Calculated properties

Task: estimate the transition-state theory on r2SCAN+rVV10 result for tetrakis(dimethylamido)hafnium adsorbed on a full inhibitor layer of hexafluoroacetylacetone (enol) (bound by Hhfac → C5HO2F6* + ½ H2; 2.5 per nm²), less one molecule per cell, on bare ruthenium(0001) (in-plane cell area 1.57 nm²) (remark: not checked against measurements; with estimated vibrations).
Answer: Arrhenius activation energy of molecular desorption at 250 °C 1.80 eV, log₁₀ of the Arrhenius prefactor for desorption of the intact molecule, in s⁻¹, at 250 °C 23.6, log10(k_des/s⁻¹) for molecular desorption at 150 °C 2.1, log10(k_des/s⁻¹) for molecular desorption at 250 °C 6.2 and log10(k_des/s⁻¹) for molecular desorption at 350 °C 9.0

Task: estimate the transition-state theory on ωB97M-V//r2SCAN+rVV10 result for tetrakis(dimethylamido)hafnium adsorbed on a full inhibitor layer of HCOOH (bound by HCOOH + OH* → CHO2* + H2O; 4.1 per nm²), less one molecule per cell, on amorphous SiO₂ with 4.1 OH/nm² (in-plane cell area 1.45 nm²) (remark: not checked against measurements; one patch of a glass that a learned potential made; the slab has a lower form; with estimated vibrations).
Answer: Arrhenius activation energy of molecular desorption at 250 °C 1.07 eV, log10(k_des/s⁻¹) for molecular desorption at 150 °C 9.6 and log10(k_des/s⁻¹) for molecular desorption at 250 °C 12.0

Q: What does transition-state theory on r2SCAN+rVV10 give for MoO2Cl2 adsorbed on a full inhibitor layer of butanoic acid (bound by nPrCOOH + NH2* → C4H7O2* + NH3; 4.3 per nm²) on amorphous Si₃N₄ with surface densities of 4.3 NH₂ and 4.3 NH per nm² (in-plane cell area 1.16 nm²) (remark: not checked against measurements; one patch of a glass that a learned potential made; the slab has a lower form; with estimated vibrations)?
A: The Arrhenius activation energy of molecular desorption at 400 °C is 0.97 eV, the log₁₀ of the Arrhenius prefactor for desorption of the intact molecule, in s⁻¹, at 400 °C is 17.5, the log10(k_des/s⁻¹) for molecular desorption at 250 °C is 8.2, the log10(k_des/s⁻¹) for molecular desorption at 400 °C is 10.3 and the log10(k_des/s⁻¹) for molecular desorption at 550 °C is 11.6.

Q: What does transition-state theory on r2SCAN+rVV10 give for bis(ethylbenzene)molybdenum adsorbed on a full inhibitor layer of (dimethylamino)trimethylsilane (bound by SiMe3(NMe2) → SiC5H14N* + ½ H2; 2.0 per nm²), less one molecule per cell, on bare tungsten(110) (in-plane cell area 1.48 nm²) (remark: not checked against measurements; a structure isn't fully relaxed; with estimated vibrations)?
A: The Arrhenius activation energy of molecular desorption at 250 °C is 2.75 eV, the log₁₀ of the Arrhenius prefactor for desorption of the intact molecule, in s⁻¹, at 250 °C is 19.9, the log10(k_des/s⁻¹) for molecular desorption at 150 °C is -12.9, the log10(k_des/s⁻¹) for molecular desorption at 250 °C is -6.6 and the log10(k_des/s⁻¹) for molecular desorption at 350 °C is -2.4.

Q: What does transition-state theory on ωB97M-V//r2SCAN+rVV10 give for HfCl4 adsorbed on a full inhibitor layer of bis(dimethylamino)dimethylsilane (bound by SiMe2(NMe2)2 + H* → SiC4H12N* + C2H7N; 1.8 per nm²), less one molecule per cell, on amorphous Al₂O₃ with 7.2 OH/nm² (in-plane cell area 1.11 nm²) (remark: not checked against measurements; one patch of a glass that a learned potential made; the slab has a lower form; with estimated vibrations)?
A: The Arrhenius activation energy of molecular desorption at 250 °C is 2.82 eV, the log10(k_des/s⁻¹) for molecular desorption at 150 °C is -16.6, the log10(k_des/s⁻¹) for molecular desorption at 250 °C is -10.1 and the log10(k_des/s⁻¹) for molecular desorption at 350 °C is -5.8.

Task: estimate the transition-state theory on ωB97M-V//r2SCAN+rVV10 result for FC6H4NH2 adsorbed on amorphous HfO₂ with 6.7 OH/nm² (in-plane cell area 1.19 nm²) (remark: not checked against measurements; one patch of a glass that a learned potential made).
Answer: Arrhenius activation energy of molecular desorption at 250 °C 1.39 eV, log10(k_des/s⁻¹) for molecular desorption at 150 °C 1.9, log10(k_des/s⁻¹) for molecular desorption at 250 °C 5.0, log10(k_des/s⁻¹) for molecular desorption at 350 °C 7.2 and log10(k_des/s⁻¹) for molecular desorption at 450 °C 8.7

Task: estimate the transition-state theory on optB88-vdW//r2SCAN+rVV10 result for bis(ethylcyclopentadienyl)ruthenium adsorbed on a full inhibitor layer of butanethiol (bound by BuSH → C4H9S* + ½ H2; 5.9 per nm²), less one molecule per cell, on bare molybdenum(110) (in-plane cell area 1.54 nm²) (remark: not checked against measurements; with estimated vibrations).
Answer: Arrhenius activation energy of molecular desorption at 250 °C 0.76 eV, log10(k_des/s⁻¹) for molecular desorption at 150 °C 9.2, log10(k_des/s⁻¹) for molecular desorption at 250 °C 10.9 and log10(k_des/s⁻¹) for molecular desorption at 350 °C 12.1